Relaxed structures from a DFT study of an O vacancy near the interface of amorphous Al2O3 on β-Ga2O3(-201)

They can include metastable forms and reference structures, such as a clean host or a free molecule. Learned potentials proposed many of the starting structures, and made any amorphous part.

A periodic cell (Al96Ga120O323), relaxed in HSE06:
539
Lattice="10.9108 10.5813 0 -10.2616 10.5813 0 0 0 25.3893" pbc="T T T"
Al 0.466 9.935 0.029
Al 0.79 20.519 0.025
Ga -4.616 8.687 0.114
Ga 5.971 8.686 0.112
Ga 3.674 6.66 0.216
Ga 3.998 17.242 0.216
Ga -0.71 2.257 0.349
Ga 1.687 4.239 0.434
Ga -2.425 10.728 0.425
Ga 8.161 10.728 0.42
Ga -0.386 12.837 0.352
Ga 2.011 14.819 0.438
O 3.374 4.857 0.817
O -5.14 6.945 0.771
O 5.446 6.945 0.771
O 3.698 15.438 0.818
O -2.98 9.079 1.025
O 7.607 9.079 1.023
O 0.987 2.672 1.074
O 0.399 5.517 1.069
O -5.823 9.955 1.104
O 4.764 9.954 1.104
O 1.311 13.252 1.077
O 0.723 16.098 1.069
O -2.194 6.134 1.167
O -0.665 11.05 1.176
O 9.921 11.05 1.171
O -6.377 12.491 1.238
O 4.208 12.49 1.239
O -4.055 14.597 1.157
O 6.532 14.597 1.159
O -1.87 16.715 1.167
O 2.612 7.692 1.293
O -0.097 8.494 1.319
O -8.739 10.428 1.318
O 1.848 10.427 1.32
O -3.61 12.015 1.262
O 6.977 12.015 1.261
O 2.937 18.273 1.292
O 0.227 19.075 1.316
O -1.769 3.385 1.418
O -1.444 13.967 1.418
Ga -4.135 5.89 2.012
Ga -3.811 16.472 2.012
Ga -5.924 14.345 2.081
Ga 4.663 14.345 2.081
Ga -1.897 8.03 2.184
Ga -7.371 9.279 2.162
Ga 3.216 9.278 2.163
Ga -8.188 12.186 2.229
Ga 2.398 12.185 2.231
Ga 1.363 17.773 2.249
Ga -1.573 18.611 2.182
Ga 1.039 7.191 2.251
Ga -5.194 11.377 2.415
Ga 5.392 11.376 2.415
Ga -1.209 4.949 2.479
Ga -2.993 13.483 2.478
Ga 7.594 13.483 2.478
Ga -0.885 15.53 2.479
Ga 0.257 10.111 2.629
Ga 0.582 20.692 2.625
O 4.934 5.317 3.114
O -3.473 7.368 3.142
O 7.114 7.368 3.141
O 5.259 15.898 3.113
O 2.759 3.217 3.153
O 3.083 13.798 3.154
O -0.693 6.718 3.264
O -6.947 10.971 3.298
O 3.639 10.97 3.299
O -4.758 13.109 3.335
O 5.829 13.108 3.333
O -0.369 17.299 3.262
O -2.921 4.639 3.361
O 2.074 6.032 3.432
O -6.298 8.188 3.418
O 4.288 8.188 3.419
O 1.482 8.835 3.415
O -1.335 9.457 3.447
O 9.252 9.457 3.444
O -2.597 15.22 3.362
O 2.398 16.613 3.43
O 1.808 19.416 3.412
O 0.62 1.083 3.477
O -4.132 10.258 3.509
O 6.454 10.257 3.508
O 0.944 11.664 3.48
O -0.064 3.931 3.571
O -1.939 12.35 3.602
O 8.648 12.349 3.6
O 0.259 14.512 3.571
Ga 3.784 6.498 3.957
Ga -4.6 8.539 4.012
Ga 5.986 8.538 4.013
Ga 4.108 17.079 3.954
Ga -0.58 2.268 4.148
Ga 1.658 4.36 4.069
Ga 1.982 14.941 4.069
Ga -2.471 10.688 4.158
Ga 8.116 10.687 4.155
Ga -0.256 12.849 4.151
Ga -0.826 6.88 5.137
Ga -0.502 17.46 5.136
Ga -3.021 4.766 5.21
Ga -7.063 11.1 5.156
Ga 3.522 11.1 5.158
Ga -4.879 13.227 5.195
Ga 5.707 13.226 5.194
Ga -2.698 15.347 5.211
Ga 1.385 8.953 5.255
Ga 1.71 19.534 5.252
O -1.317 5.205 5.725
O 0.855 7.277 5.741
O -7.514 9.43 5.746
O 3.072 9.43 5.748
O -5.363 11.539 5.713
O 5.223 11.538 5.713
O 7.403 13.661 5.748
O -0.993 15.786 5.725
O 1.18 17.857 5.738
O -3.184 13.662 5.751
O 1.502 4.484 5.935
O 3.674 6.602 5.866
O -4.716 8.704 5.896
O 5.869 8.704 5.897
O 1.827 15.064 5.934
O 4 17.182 5.862
O -0.709 2.388 5.997
O -4.167 5.956 5.958
O -1.968 8.052 5.96
O 0.214 10.162 5.997
O -2.571 10.837 5.999
O 8.015 10.836 5.995
O -8.191 12.291 5.974
O 2.394 12.29 5.976
O -0.386 12.969 6
O -6.028 14.417 5.954
O 4.558 14.416 5.952
O -3.844 16.537 5.959
O -1.645 18.631 5.958
O 0.539 20.743 5.991
Ga 4.856 5.382 6.95
Ga -6.482 8.351 6.939
Ga 4.102 8.35 6.943
Ga 5.181 15.963 6.946
Ga 0.507 1.135 6.987
Ga 2.684 3.252 6.978
Ga -0.293 4.143 6.987
Ga 1.904 6.232 6.959
Ga -3.529 7.49 6.961
Ga 7.057 7.488 6.962
Ga -1.35 9.589 6.993
Ga 9.236 9.588 6.988
Ga -4.328 10.484 6.976
Ga 6.258 10.482 6.973
Ga 0.831 11.716 6.992
Ga -2.154 12.61 7.019
Ga 8.433 12.609 7.014
Ga 3.008 13.832 6.977
Ga 0.029 14.723 6.989
Ga 2.228 16.812 6.956
O 2.851 18.366 7.945
O 0.92 2.905 7.995
O -1.857 3.578 8.005
O 3.107 5.028 7.992
O 0.347 5.665 7.997
O -5.308 7.128 7.977
O 5.277 7.128 7.98
O 2.525 7.786 7.95
O -3.127 9.233 7.994
O 7.459 9.231 7.991
O -5.872 9.896 7.97
O 4.714 9.896 7.97
O -0.947 11.363 8.012
O 9.641 11.362 8.004
O -3.718 12.031 8.001
O 6.869 12.03 7.996
O 1.243 13.486 7.998
O -1.533 14.159 8.009
O 3.432 15.608 7.988
O 0.672 16.245 7.996
O -2.498 6.425 8.221
O -0.312 8.524 8.227
O -8.716 10.645 8.218
O 1.87 10.645 8.224
O -6.534 12.773 8.214
O 4.051 12.772 8.212
O -4.366 14.901 8.22
O 6.221 14.901 8.215
O -2.175 17.004 8.221
O 0.013 19.104 8.22
Ga -3.008 4.763 8.803
Ga -0.805 6.85 8.796
Ga 1.384 8.963 8.778
Ga -7.02 11.088 8.761
Ga 3.567 11.088 8.764
Ga -4.855 13.229 8.798
Ga 5.731 13.228 8.79
Ga -2.684 15.344 8.811
Ga -0.482 17.431 8.791
Ga 1.709 19.543 8.769
Ga 5.175 7.249 9.849
Ga -5.409 7.251 9.845
Ga 0.794 3.043 9.855
Ga 2.987 5.152 9.864
Ga -3.233 9.362 9.858
Ga 7.351 9.361 9.855
Ga -1.063 11.491 9.871
Ga 9.524 11.49 9.861
Ga 1.118 13.623 9.858
Ga 3.311 15.731 9.859
O 0.31 1.357 10.4
O 2.494 3.469 10.401
O 4.678 5.583 10.436
O -3.72 7.684 10.421
O 6.865 7.683 10.419
O -1.544 9.807 10.417
O 9.042 9.806 10.408
O 0.635 11.937 10.408
O 2.819 14.049 10.401
O 5.002 16.166 10.43
O -0.364 4.235 10.635
O -6.573 8.434 10.623
O 4.011 8.434 10.628
O 1.259 9.09 10.638
O -4.39 10.567 10.625
O 6.192 10.567 10.614
O -7.135 11.214 10.621
O 3.453 11.214 10.624
O -2.219 12.688 10.647
O 8.368 12.689 10.635
O -0.041 14.812 10.641
O 1.586 19.668 10.628
O -3.107 4.89 10.671
O 1.834 6.337 10.674
O -0.912 6.988 10.662
O -4.959 13.349 10.662
O 5.626 13.349 10.653
O -2.786 15.468 10.679
O 2.159 16.916 10.668
O -0.588 17.569 10.656
Ga -5.943 9.983 11.624
Ga 4.644 9.984 11.624
Ga -8.907 10.861 11.622
Ga 1.677 10.861 11.633
Ga 6.809 12.106 11.645
Ga -1.917 3.653 11.654
Ga 0.261 5.764 11.685
Ga -2.693 6.63 11.708
Ga 2.457 7.874 11.669
Ga -0.5 8.739 11.673
Ga -3.777 12.109 11.658
Ga -6.728 12.993 11.661
Ga 3.862 12.991 11.66
Ga -1.595 14.235 11.668
Ga -4.559 15.109 11.725
Ga 6.027 15.11 11.708
Ga 0.584 16.347 11.681
Ga -2.371 17.214 11.711
Ga 2.782 18.454 11.659
Ga -0.176 19.318 11.661
O 0.11 10.298 12.632
O -8.28 12.394 12.626
O 2.311 12.395 12.629
O 0.44 20.874 12.615
O -4.263 6.071 12.697
O -2.064 8.177 12.661
O -7.715 9.612 12.662
O 2.872 9.614 12.669
O -5.537 11.752 12.713
O 5.058 11.757 12.713
O 7.256 13.882 12.735
O -6.142 14.544 12.658
O 4.45 14.544 12.654
O -3.942 16.659 12.699
O -1.739 18.764 12.654
O -0.873 2.581 12.832
O -1.465 5.419 12.77
O 0.679 7.547 12.792
O -4.907 8.913 12.839
O 5.682 8.919 12.836
O 7.846 11.03 12.836
O -0.548 13.16 12.843
O -3.328 13.877 12.758
O -1.141 16.006 12.769
O 1.006 18.126 12.78
O 1.295 4.682 12.859
O -2.74 11.029 12.853
O 1.622 15.264 12.853
O 3.46 6.849 12.959
O 3.787 17.43 12.951
Ga 9.543 11.484 13.348
Ga 0.82 3.001 13.388
Ga -3.224 9.352 13.411
Ga 7.366 9.357 13.416
Ga -1.047 11.489 13.379
Ga 1.149 13.585 13.38
Ga 2.964 5.153 13.46
Ga -5.426 7.27 13.462
Ga 5.158 7.28 13.464
Ga 3.291 15.734 13.452
Al -7.807 9.734 14.429
Al 2.785 9.741 14.438
Al -5.615 11.785 14.515
Al 4.996 11.792 14.518
Al 7.216 13.96 14.533
Al -1.438 5.493 14.59
Al 0.554 7.658 14.607
Al -3.361 13.943 14.569
Al -1.115 16.092 14.59
Al 0.878 18.236 14.594
O -6.151 10.144 14.934
O 4.442 10.158 14.938
O -3.98 12.316 14.998
O 6.623 12.342 14.993
O -2.038 3.879 15.067
O 0.187 5.989 15.118
O -8.975 10.827 15.141
O 1.613 10.836 15.145
O -1.691 14.464 15.072
O 0.52 16.57 15.11
O 0.731 2.907 15.213
O 2.152 8.251 15.165
O -1.212 11.6 15.224
O 9.408 11.565 15.183
O 1.077 13.49 15.208
O -4.591 15.106 15.2
O 5.998 15.107 15.213
O 2.477 18.825 15.156
O 2.877 5.041 15.267
O -2.568 6.672 15.314
O -5.245 7.361 15.309
O 5.344 7.381 15.308
O -3.323 9.471 15.259
O 7.264 9.499 15.255
O 3.212 15.628 15.258
O -2.246 17.265 15.309
O -0.613 8.771 15.415
O -6.748 12.886 15.358
O 3.859 12.893 15.361
O -0.283 19.344 15.4
Al -4.147 6.06 15.92
Al -3.828 16.649 15.9
Al -8.417 12.291 16.008
Al 2.193 12.294 16
Al -3.021 11.198 16.112
Al 7.63 11.262 16.115
Al -6.202 14.474 16.104
Al 4.394 14.482 16.108
Al -0.943 2.736 16.205
Al -5.045 9.031 16.166
Al 5.565 9.061 16.166
Al -0.112 10.379 16.198
Al 10.492 10.362 16.173
Al -0.564 13.367 16.201
Al -2.135 8.252 16.409
Al 8.454 8.299 16.43
Al 1.716 15.767 16.448
Al 1.368 5.169 16.453
Al 2.327 8.334 16.969
O -4.65 10.675 17.043
Al 2.646 18.907 16.961
O 0.106 1.381 17.12
O 5.96 10.719 17.051
O 0.428 11.976 17.13
O 8.297 12.849 17.05
O -0.098 4.179 17.18
O 8.718 10.217 17.238
O 0.282 14.779 17.179
O 1.496 6.803 17.346
O -3.836 8.07 17.338
O 6.753 8.105 17.341
O -6.651 9.036 17.255
O 3.942 9.059 17.255
O -1.883 10.257 17.254
O 1.826 17.382 17.348
O 2.653 4.197 17.44
O -3.649 5.247 17.393
O 3.016 14.793 17.431
O -3.356 15.859 17.385
O 1.029 9.483 17.455
O -7.668 11.607 17.543
O 2.928 11.626 17.545
O 1.351 20.051 17.451
O -5.176 14.095 17.646
O -1.281 7.189 17.708
O 5.433 14.097 17.674
O -0.959 17.776 17.708
Al -6.186 10.708 17.912
Al 4.416 10.726 17.911
Al -3.235 13.94 17.956
Al 7.305 13.981 18.083
Al -9.197 11.014 18.287
Al 1.403 11.029 18.288
Al -2.375 5.936 18.367
Al -2.075 16.529 18.354
Al 3.826 4.121 18.722
Al 0.326 7.412 18.697
Al 4.157 14.705 18.735
Al 0.644 17.995 18.694
Al -2.469 11.088 18.849
Al 8.12 11.113 18.824
Al -0.364 4.1 18.911
Al -0.036 14.694 18.903
O -1.783 14.849 18.945
O -2.116 4.248 18.975
Al -3.957 8.256 19.114
Al 6.63 8.275 19.113
O -3.607 12.492 19.117
O 6.956 12.492 19.166
O 0.111 5.741 19.558
O 2.109 7.906 19.625
O 0.452 16.328 19.56
O 2.434 18.49 19.629
O 4.178 5.562 19.67
O -3.105 6.793 19.726
O -5.66 8.342 19.71
O 4.924 8.343 19.709
O -3.039 9.609 19.721
O 7.549 9.632 19.712
O -5.882 11.024 19.653
O 4.691 11.025 19.661
O 4.508 16.149 19.675
O -2.785 17.39 19.723
O 0.466 2.871 19.856
O -0.278 8.578 19.926
O -1.126 11.249 19.919
O 9.469 11.265 19.894
O 0.783 13.457 19.857
O 0.045 19.165 19.923
O -9.097 10.756 19.954
O 1.485 10.76 19.955
O -6.766 13.52 19.995
O 3.809 13.523 20.001
Al 3.614 7.176 20.118
Al 3.936 17.762 20.123
Al 5.543 12.645 20.277
Al -5.021 12.655 20.257
Al 1.946 3.062 20.812
Al 1.237 9.106 20.841
Al -6.166 9.718 20.791
Al 4.415 9.713 20.791
Al 2.258 13.649 20.817
Al 1.561 19.686 20.84
Al -0.059 1.273 20.907
Al -1.519 9.589 20.882
Al 9.063 9.601 20.868
Al 0.262 11.853 20.912
O -4.444 14.292 20.973
O 6.132 14.296 20.974
Al 5.034 5.292 21.339
Al 0.324 5.809 21.307
Al 5.354 15.878 21.348
Al 0.649 16.396 21.307
Al -2.599 6.486 21.4
Al -2.274 17.072 21.392
O 1.666 4.651 21.664
O 1.988 15.235 21.671
O -1.348 5.227 21.84
O -6.491 6.863 21.805
O 4.097 6.86 21.801
O -7.666 9.428 21.762
O 2.916 9.425 21.763
O -1.023 15.812 21.838
O -1.932 8.018 21.927
O 0.022 10.231 21.928
O -1.611 18.606 21.921
O 0.341 20.819 21.919
O 1.569 1.825 21.953
O 0.906 7.306 22.004
O -4.839 12.047 21.956
O 5.731 12.051 21.972
O 1.889 12.408 21.956
O 1.23 17.894 22.005
O -4.178 6.237 22.081
O 6.41 6.235 22.077
O -5.043 9.318 22.082
O 5.541 9.318 22.082
O -1.093 2.204 22.244
O -0.77 12.782 22.248
O -2.436 10.522 22.34
O 8.147 10.534 22.33
Al -4.099 10.644 22.749
Al 6.485 10.644 22.749
O 4.289 4.401 22.761
Al -5.102 7.646 22.823
Al 5.485 7.643 22.82
Al -4.653 13.706 22.754
Al 5.929 13.71 22.762
O 4.612 14.987 22.77
Al -1.7 3.727 22.906
Al -1.375 14.311 22.903
Al 2.649 4.756 23.163
Al -0.994 11.218 23.222
Al 9.59 11.221 23.216
Al 2.97 15.337 23.169
O -3.398 3.689 23.494
O -3.072 14.269 23.493
Al -7.481 9.409 23.551
Al 3.105 9.406 23.553
Al 1.733 1.719 23.675
Al 0.978 7.365 23.733
Al -1.959 8.298 23.671
Al 2.057 12.3 23.678
Al 1.302 17.949 23.734
Al -1.634 18.878 23.666
O -3.668 7.97 23.985
O 6.918 7.97 23.983
O 2.053 3.408 24.145
O -7.212 11.112 24.099
O 3.374 11.11 24.1
O 2.377 13.988 24.149
O 2.197 6.128 24.213
O -0.722 7.041 24.244
O -6.318 8.16 24.185
O 4.268 8.157 24.183
O 2.52 16.712 24.215
O -0.398 17.623 24.242
O 1.53 8.945 24.264
O 1.854 19.529 24.262
O 0.237 1.025 24.359
O -0.845 4.147 24.415
O -1.164 9.723 24.411
O 9.419 9.725 24.404
O 0.563 11.605 24.363
O -4.993 12.988 24.4
O 5.593 12.992 24.407
O -0.521 14.73 24.414
O -4.398 10.494 24.5
O 6.19 10.495 24.5
O -2.001 12.248 24.686
O 8.585 12.25 24.684
Al -5.776 11.548 25.144
Al 4.81 11.547 25.145
Al -3.448 13.45 25.145
Al 7.139 13.45 25.148
Al -1.003 5.659 25.301
Al -0.679 16.24 25.299
